Computed values

Ru/Cu(111) (single adatom, B step, triangular microfacet) | r²SCAN+rVV10 (remark: this method missed its lab check on metal adatoms; one such structure, met by chance) | E_ads (free-atom reference) after it has entered or rearranged the surface: -4.804 eV